crystal, space group, system, theory, remark, result
Ga7Ag6O14, R-3, -, DFT (r2SCAN), -, volume per atom 12.2 Å^3/atom
GaMgIO6, P321, -, DFT (r2SCAN), -, calculated bandgap 3.02 eV
Zn6La10O21, Pm, -, r2SCAN+U, -, density ρ 6.41 g cm⁻³; decomposition energy ΔE_d (compound minus competing phases) 96 meV per atom
Al2In2C(01-12) surface, R-3m, -, DFT (r2SCAN), -, surface energy σ 0.57 J/m2
Li2ScInO4, I-4m2, interstitial H, DFT (r2SCAN), may include the filling of a band, H–host binding energy for a single guest atom -2.27 eV
Pt7OsRu8VSc15(0001) surface, R3m, -, DFT (PBEsol), -, surface energy σ 2.08 J/m2
TaSn6RhGa16O40, P1, -, r2SCANh, -, calculated electronic band gap E_g with SOC included 1.88 eV; density ρ 6.03 g cm⁻³; decomposition energy ΔE_d (compound minus competing phases) 96 meV per atom
CaLa2SiO6, Cmc21, -, hybrid DFT (HSE06), -, volume per atom 15.2 Å^3/atom
NiFe3Si4, R3, -, DFT (r2SCAN), -, density ρ 6.50 g cm⁻³; decomposition energy ΔE_d (compound minus competing phases) -10 meV per atom; cohesive energy 5.01 eV atom⁻¹; DOS at E_F 0.19 per eV per atom
PuY7B16, P6/mmm, -, DFT (r2SCAN), -, formation energy -0.59 eV atom⁻¹
Mg2Sr2NaO2F5, I4/mmm, -, hybrid DFT (HSE06), -, calculated bandgap 5.74 eV
KTl2In3Se6, C2/m, -, hybrid DFT (HSE06), -, calculated bandgap 1.11 eV
Nb2YC3, P-3m1, -, DFT (r2SCAN), -, shear modulus 177 GPa; modulus of elasticity in tension 426 GPa
3R-CuLaO2, -, -, r2SCANh, -, calculated minimum direct energy gap 3.67 eV; density ρ 5.40 g cm⁻³; decomposition energy ΔE_d (compound minus competing phases) 5 meV per atom
YGeNbO6, P2_1/c, -, DFT (r2SCAN), -, formation energy -2.85 eV atom⁻¹
VCr3O6, R-3, -, r2SCAN+U, -, volume per atom 9.8 Å^3/atom